compound  case  theory  remark  average effective coordination number of Y  average Y bond length [angstrom]  average Bader effective charge of Y [e]  mean per-bond change in bond vector at large distances from the dopants [angstrom]
a free-standing (0001) film of 7 cation layers cut from wurtzite (P63mc) GaN  2×2 cell, with 3 × (OH⁻ added on the positive face and H⁺ added on the negative face), doped with 1 Y for Ga per 35 Å² cell, dopants in the outermost cation layer at the polarization's negative face  r2SCAN+rVV10  not checked against measurements  3.9  2.146  1.99  0.00